With r2SCAN+rVV10, we obtain for trigonal Ag [P3̄m1, no. 164] a ρ_calc of 10.22 g/cm^3, a decomposition energy (negative if stable) of 56 meV/atom, a cohesive energy of 3.11 eV atom⁻¹ and a Fermi-level density of states of 0.24 per eV per atom. Experiment gives Ag (Fm-3m) a cohesive energy of 3 eV per atom (heat of atomization). Experiment gives Ag (phase not stated) a density of 10.5 g/cm³ (293 K, cubic).

With r2SCAN, we obtain for rhombohedral Ti₆Zr₂EuBa₇O₂₄ [R3m, no. 160] a ρ_calc of 6.11 g/cm^3, a decomposition energy (negative if stable) of 10 meV/atom and a cohesive energy of 6.55 eV atom⁻¹.

With r2SCAN, we obtain for La3Pd2 [C2/m] a ρ_calc of 7.29 g/cm^3, a decomposition energy (negative if stable) of 19 meV/atom, a cohesive energy of 4.67 eV atom⁻¹ and a Fermi-level density of states of 0.82 per eV per atom.

Calculations on triclinic Sn₆InCd₆Ag₁₄GdTe₁₄Se₁₄ [P1, no. 1] with r2SCAN+rVV10 yield a ρ_calc of 5.90 g/cm^3, a decomposition energy (negative if stable) of 79 meV/atom and a cohesive energy of 3.07 eV atom⁻¹.

Calculations on orthorhombic CrSi₂ [Cccm, no. 66] (spin-restricted) with r2SCAN yield a ρ_calc of 5.17 g/cm^3 and a cohesive energy of 4.52 eV atom⁻¹. In the lab, CrSi2 (P6222) shows a density of 5 g/cm³ (300 K).

Calculations on orthorhombic LiNaS [Pnma, no. 62] with r2SCAN yield a ρ_calc of 2.02 g/cm^3, a decomposition energy (negative if stable) of -7 meV/atom and a cohesive energy of 3.27 eV atom⁻¹.

With r2SCAN, we obtain for MnAl2O5 [Cc] a ρ_calc of 4.37 g/cm^3, a decomposition energy (negative if stable) of 26 meV/atom and a cohesive energy of 5.87 eV atom⁻¹.

Calculations on rhombohedral Ni₆LiI₁₂Br [R3̄, no. 148] with r2SCAN+rVV10 yield a ρ_calc of 5.73 g/cm^3, a decomposition energy (negative if stable) of 108 meV/atom and a cohesive energy of 2.87 eV atom⁻¹.

With r2SCAN, we obtain for tetragonal SnPd₂Mg [I4/mmm, no. 139] a ρ_calc of 8.83 g/cm^3, a decomposition energy (negative if stable) of 11 meV/atom, a cohesive energy of 3.95 eV atom⁻¹ and a Fermi-level density of states of 0.30 per eV per atom.

Calculations on cubic KSbO₃ [Fd3̄m, no. 227] with r2SCAN yield a ρ_calc of 4.81 g/cm^3 and a cohesive energy of 4.15 eV atom⁻¹.

Calculations on monazite-type YPO₄ with r2SCAN+rVV10 yield a ρ_calc of 4.53 g/cm^3, a decomposition energy (negative if stable) of 30 meV/atom and a cohesive energy of 6.52 eV atom⁻¹. In the lab, YPO4 (xenotime (zircon type), I41/amd) shows a density of 4.307 g/cm³ (299 K, X-ray density, X-ray diffraction).

With r2SCAN, we obtain for Ti9Ta3Pd2Au14C8 [P-3m1] a ρ_calc of 12.87 g/cm^3, a decomposition energy (negative if stable) of 19 meV/atom, a cohesive energy of 5.68 eV atom⁻¹ and a Fermi-level density of states of 0.32 per eV per atom.

Calculations on tetragonal Hg₂AgSc₅ [I4/mcm, no. 140] with r2SCAN yield a ρ_calc of 6.98 g/cm^3, a decomposition energy (negative if stable) of 88 meV/atom, a cohesive energy of 3.29 eV atom⁻¹ and a Fermi-level density of states of 1.02 per eV per atom.

With r2SCAN, we obtain for β-Li₃PO₄ a ρ_calc of 2.51 g/cm^3, a decomposition energy (negative if stable) of -151 meV/atom and a cohesive energy of 5.02 eV atom⁻¹. In experiments on Li3PO4 (Pmn21), the density is 2.46 g/cm³ (lithiophosphate, measured specific gravity).

With r2SCAN, we obtain for trigonal Pt₃Pd₅As₂Te₁₄ [P3̄m1, no. 164] a ρ_calc of 8.62 g/cm^3, a decomposition energy (negative if stable) of 57 meV/atom, a cohesive energy of 3.46 eV atom⁻¹ and a Fermi-level density of states of 0.36 per eV per atom.

With PBEsol, we obtain for orthorhombic AlCoY [Pnma, no. 62] a ρ_calc of 5.61 g/cm^3, a decomposition energy (negative if stable) of 18 meV/atom and a Fermi-level density of states of 0.68 per eV per atom.

With r2SCAN+rVV10, we obtain for Sc2In2C [P-3m1] a ρ_calc of 5.71 g/cm^3, a decomposition energy (negative if stable) of -18 meV/atom, a cohesive energy of 4.88 eV atom⁻¹ and a Fermi-level density of states of 0.47 per eV per atom.

Calculations on hexagonal AcBr₃ [P6₃/m, no. 176] with r2SCAN+rVV10 yield a ρ_calc of 5.82 g/cm^3, a decomposition energy (negative if stable) of -432 meV/atom and a cohesive energy of 4.46 eV atom⁻¹. As measured, AcBr3 (P63/m) has a density of 5.85 g/cm³ (printed as specific gravity).

Calculations on RbCa23BiZr3O32 [Cm] with r2SCAN0 yield a ρ_calc of 3.80 g/cm^3 and a decomposition energy (negative if stable) of 30 meV/atom.

With r2SCAN, we obtain for monoclinic Si₃₉BC₃₉As [Cm, no. 8] a ρ_calc of 3.28 g/cm^3 and a cohesive energy of 6.35 eV atom⁻¹.

Calculations on Zn3BeSe4 [P-4m2] with r2SCAN+rVV10 yield a ρ_calc of 5.14 g/cm^3, a decomposition energy (negative if stable) of 20 meV/atom and a cohesive energy of 3.30 eV atom⁻¹.

With r2SCAN, we obtain for KNbO3 [Pm-3m] a ρ_calc of 4.68 g/cm^3, a decomposition energy (negative if stable) of 9 meV/atom and a cohesive energy of 5.93 eV atom⁻¹. Measurements on it find a density of 4.634 g/cm³ (cubic perovskite, calculated from crystal structure).

With r2SCAN, we obtain for trigonal Mo₂CrMgK₄O₁₂ [P3̄, no. 147] a ρ_calc of 2.97 g/cm^3, a decomposition energy (negative if stable) of 30 meV/atom and a cohesive energy of 4.98 eV atom⁻¹.

Calculations on orthorhombic Hf₃Th₂ [Pbcm, no. 57] with r2SCAN yield a ρ_calc of 12.52 g/cm^3, a decomposition energy (negative if stable) of 33 meV/atom, a cohesive energy of 6.16 eV atom⁻¹ and a Fermi-level density of states of 0.93 per eV per atom.

With r2SCAN+U, we obtain for Ba3Fe2O7 [Ccce] a ρ_calc of 6.23 g/cm^3 and a decomposition energy (negative if stable) of 12 meV/atom.

Calculations on Ge2SiO6 [P42/mnm] with r2SCAN yield a ρ_calc of 5.66 g/cm^3, a decomposition energy (negative if stable) of 62 meV/atom and a cohesive energy of 5.43 eV atom⁻¹.

With r2SCAN+U, we obtain for BaV10O15 [Cmce] a ρ_calc of 5.24 g/cm^3 and a decomposition energy (negative if stable) of -23 meV/atom.

With r2SCAN, we obtain for monoclinic NiAgO₂ [C2/m, no. 12] a ρ_calc of 7.03 g/cm^3, a decomposition energy (negative if stable) of 62 meV/atom, a cohesive energy of 4.04 eV atom⁻¹ and a Fermi-level density of states of 0.12 per eV per atom.

Calculations on triclinic MgCuF₆ [P1̄, no. 2] with r2SCAN+rVV10 yield a ρ_calc of 3.84 g/cm^3, a decomposition energy (negative if stable) of 86 meV/atom and a cohesive energy of 3.64 eV atom⁻¹.

With r2SCAN+rVV10, we obtain for orthorhombic La₄Te₃S₃ [Pmc2₁, no. 26] a ρ_calc of 5.86 g/cm^3, a decomposition energy (negative if stable) of 49 meV/atom and a cohesive energy of 5.55 eV atom⁻¹.

With r2SCAN+rVV10, we obtain for tetragonal BiInTa₈ [I4mm, no. 107] a ρ_calc of 14.74 g/cm^3, a decomposition energy (negative if stable) of 57 meV/atom, a cohesive energy of 7.15 eV atom⁻¹ and a Fermi-level density of states of 0.88 per eV per atom.

With r2SCAN, we obtain for trigonal Sn₄Ti₉C₆ [P3̄m1, no. 164] a ρ_calc of 6.14 g/cm^3, a decomposition energy (negative if stable) of 23 meV/atom, a cohesive energy of 6.13 eV atom⁻¹ and a Fermi-level density of states of 0.30 per eV per atom.